Simulation summary

Crystal; System; Functional; Remark; Result
single gas-phase pair of neutral H and K atoms; hydrogen projectile, potassium target at rest, energies in the laboratory system, classical scattering by the repulsive branch of the lowest state identified; scalar-relativistic r²SCAN; not checked against measurements; "elastic stopping cross section at 103 eV 4.18 eV Å²; elastic stopping cross section at 308 eV 5.18 eV Å²; elastic stopping cross section at 1026 eV 4.86 eV Å²; elastic stopping cross section at 3077 eV 3.78 eV Å²"
an isolated pair of neutral Sr and Tl atoms; lowest electronic state found, classical scattering by the repulsive part of the potential, Tl striking Sr at rest, by laboratory energy; scalar-relativistic r²SCAN; not checked against measurements; "elastic stopping cross section at 333 eV 790 eV Å²; elastic stopping cross section at 1000 eV 1490 eV Å²; elastic stopping cross section at 3333 eV 2830 eV Å²; elastic stopping cross section at 9998 eV 4640 eV Å²"
single gas-phase pair of neutral Ag and Pb atoms; silver projectile, lead target at rest, energies in the laboratory system, classical scattering by the repulsive branch of the lowest state identified; scalar-relativistic r²SCAN; not checked against measurements; "elastic stopping cross section at 152 eV 397 eV Å²; elastic stopping cross section at 456 eV 788 eV Å²; elastic stopping cross section at 1521 eV 1510 eV Å²; elastic stopping cross section at 4562 eV 2550 eV Å²"
single gas-phase pair of neutral O and La atoms; oxygen projectile, lanthanum target at rest, energies in the laboratory system, classical scattering by the repulsive branch of the lowest state identified; scalar-relativistic r²SCAN; not checked against measurements; "elastic stopping cross section at 112 eV 61.5 eV Å²; elastic stopping cross section at 335 eV 117 eV Å²; elastic stopping cross section at 1115 eV 192 eV Å²"
single gas-phase pair of neutral As and Ta atoms; arsenic projectile, tantalum target at rest, energies in the laboratory system, classical scattering by the repulsive branch of the lowest state identified; scalar-relativistic r²SCAN; not checked against measurements; "elastic stopping cross section at 141 eV 273 eV Å²; elastic stopping cross section at 424 eV 525 eV Å²; elastic stopping cross section at 1414 eV 986 eV Å²; elastic stopping cross section at 4242 eV 1660 eV Å²"
single gas-phase pair of neutral Ge and Ba atoms; barium projectile, germanium target at rest, energies in the laboratory system, classical scattering by the repulsive branch of the lowest state identified; scalar-relativistic r²SCAN; not checked against measurements; "elastic stopping cross section at 289 eV 665 eV Å²; elastic stopping cross section at 867 eV 1220 eV Å²; elastic stopping cross section at 2891 eV 2250 eV Å²; elastic stopping cross section at 8672 eV 3530 eV Å²"
single gas-phase pair of neutral Sn and Hg atoms; mercury projectile, tin target at rest, energies in the laboratory system, classical scattering by the repulsive branch of the lowest state identified; scalar-relativistic r²SCAN; not checked against measurements; "elastic stopping cross section at 269 eV 735 eV Å²; elastic stopping cross section at 807 eV 1460 eV Å²; elastic stopping cross section at 2690 eV 2800 eV Å²; elastic stopping cross section at 8069 eV 4730 eV Å²"
single gas-phase pair of neutral V and Rb atoms; rubidium projectile, vanadium target at rest, energies in the laboratory system, classical scattering by the repulsive branch of the lowest state identified; scalar-relativistic r²SCAN; not checked against measurements; "elastic stopping cross section at 268 eV 513 eV Å²; elastic stopping cross section at 803 eV 932 eV Å²; elastic stopping cross section at 2678 eV 1610 eV Å²; elastic stopping cross section at 8033 eV 2360 eV Å²"
an isolated pair of neutral Mg and Br atoms; lowest electronic state found, classical scattering by the repulsive part of the potential, Br striking Mg at rest, by laboratory energy; scalar-relativistic r²SCAN; "not checked against measurements; the basis may hold a barely bound electron too tightly"; "elastic stopping cross section at 1286 eV 863 eV Å²; elastic stopping cross section at 4288 eV 1430 eV Å²; elastic stopping cross section at 12863 eV 1950 eV Å²"
single gas-phase pair of neutral Ne and Os atoms; neon projectile, osmium target at rest, energies in the laboratory system, classical scattering by the repulsive branch of the lowest state identified; scalar-relativistic r²SCAN; not checked against measurements; "elastic stopping cross section at 111 eV 64.0 eV Å²; elastic stopping cross section at 332 eV 115 eV Å²; elastic stopping cross section at 1106 eV 202 eV Å²; elastic stopping cross section at 3318 eV 303 eV Å²"
single gas-phase pair of neutral Y and Te atoms; tellurium projectile, yttrium target at rest, energies in the laboratory system, classical scattering by the repulsive branch of the lowest state identified; scalar-relativistic r²SCAN; not checked against measurements; "elastic stopping cross section at 244 eV 669 eV Å²; elastic stopping cross section at 731 eV 1230 eV Å²; elastic stopping cross section at 2435 eV 2220 eV Å²; elastic stopping cross section at 7306 eV 3550 eV Å²"
an isolated pair of neutral Si and V atoms; lowest electronic state found, classical scattering by the repulsive part of the potential, V striking Si at rest, by laboratory energy; scalar-relativistic r²SCAN; not checked against measurements; "elastic stopping cross section at 281 eV 396 eV Å²; elastic stopping cross section at 844 eV 703 eV Å²; elastic stopping cross section at 2814 eV 1050 eV Å²; elastic stopping cross section at 8441 eV 1410 eV Å²"